Calculated properties

Formula & Case & Method & Remark & Result \\
\hline
ZrSSe on PtSe$_2$ with the S plane at the interface (S-Zr-Se upward), midway between AbC AbC and AbC BcA stacking & stacking sequence read from the bottom up, capital letters denote anions, lattice-matched by strain & HSE06-D3(BJ) on r2SCAN+rVV10 geometries & not checked against measurements; sensitive to the layer spacing, which this method didn't relax & energy difference ΔE from the AbC AbC configuration 47.44 meV per unit cell \\
a parallel bilayer of MgCl2 on PtS2 in AbC CaB stacking & sites lettered from the bottom, anions in capitals, strained to a common lattice & rev-vdW-DF2 & not checked against measurements & energy difference ΔE from the AbC AbC configuration 56.62 meV per unit cell; vertical distance between the nearest atomic planes of adjacent layers 3.651 Å; potential step (top vacuum minus bottom vacuum) 87.1 mV \\
a parallel bilayer of CdI2-type ZnBr2 on HfSe2 midway between AbC AbC and AbC BcA stacking & sites lettered from the bottom, anions in capitals, strained to a common lattice & optB86b-vdW & not checked against measurements; sensitive to the choice of valence shells & energy difference ΔE from the AbC AbC configuration 18.12 meV per unit cell; vertical distance between the nearest atomic planes of adjacent layers 3.281 Å \\
parallel MgCl$_2$ on SnS$_2$ bilayer at the 50% point between AbC AbC and AbC BcA stacking & stacking sequence read from the bottom up, capital letters denote anions, lattice-matched by strain & r2SCAN+rVV10 & not checked against measurements & energy difference ΔE from the AbC AbC configuration 11.04 meV per unit cell; vertical distance between the nearest atomic planes of adjacent layers 3.252 Å; potential step (top vacuum minus bottom vacuum) 74.4 mV \\